First-principles data

Calculations on AgBaAs [P-6m2] with DFT (PBEsol) yield a bulk modulus K of 53 GPa.
With PET-OMAD-S (machine-learned potential), we obtain for WMoSiGe3 [Amm2] (remark: without LO-TO splitting) a maximum zone-center phonon frequency (no LO-TO splitting) of 331 cm⁻¹.
Calculations on KLuTe2 [R-3m] with BEEF-vdW yield a calculated bandgap energy of 1.34 eV.
Calculations on Cd3Zn3O2Te4 [Cm] with r2SCAN+D3(BJ) yield a mean atomic volume of 25.1 Å³/atom.
Calculations on Mg4Bi2AsPO12 [Amm2] with SevenNet-l3i5 (machine-learned potential) yield a highest zone-center phonon frequency of the computed cell of 1049 cm⁻¹.
With r2SCAN meta-GGA, we obtain for CdAl4As4Se [R3m] a lowest q = 0 optical phonon frequency ν_opt (minus sign if imaginary) of 37.25 cm⁻¹, a one-third of the trace of the high-frequency dielectric tensor of 7.935, an isotropically averaged refractive index n(λ → ∞) of 2.817 and a birefringence n_∥ − n_⊥ relative to the optic axis of 0.049.
With DFT (PBEsol), we obtain for Mg2PtAg [Fm-3m] a density of states N(E) averaged over approximately E_F ± 0.2 eV of 0.311 states/eV per atom, a ⟨v_F⟩ of 10.56 10⁵ m/s, an intraband plasma frequency ω_p (isotropic average) of 7.625 eV and an orientationally averaged ρλ figure of merit of 9.270 10⁻¹⁶ Ω m².
With MACE-MPA-0 (machine-learned potential), we obtain for SrCa2SnO [P4/mmm] a mean atomic volume of 24.5 Å³/atom.
With HSE06 hybrid DFT, we obtain for MgYAu2Zn2 [P-3m1] a calculated bandgap energy of 0.00 eV.
With HSE06 hybrid DFT, we obtain for Ru3As7P5 [P1] (+2% uniaxial strain along [010]) a calculated minimum direct band gap of 1.809 eV.
Calculations on SrCuSi [P4/nmm] with DFT-LDA yield a density of states N(E) averaged over approximately E_F ± 0.2 eV of 0.477 states/eV per atom.
With r2SCAN meta-GGA, we obtain for ordered Mg0.5Cd0.5O [R-3m] (+1.6% biaxial strain in the (0001) plane) a mean atomic volume of 11.4 Å³/atom.
Calculations on La2Au4Zn2GaSn [C222] with MACE-MPA-0 (machine-learned potential) yield a S-wave velocity of the polycrystalline material of 1.180 km/s and an elastic-constant Debye temperature T_D of 141.7 K.
Calculations on ZnHfO3 [Amm2] with PBE0+SOC yield a mean atomic volume of 17.0 Å³/atom.
With HSE06 hybrid DFT, we obtain for ZrNbSe4 [I-4m2] (-0.5% uniaxial strain along [001]) a density of states N(E) averaged over approximately E_F ± 0.2 eV of 0.324 states/eV per atom.
With HSE06 hybrid DFT, we obtain for ZrRu3B [Pm-3m] a lowest q = 0 optical phonon frequency ν_opt (minus sign if imaginary) of 164.8 cm⁻¹.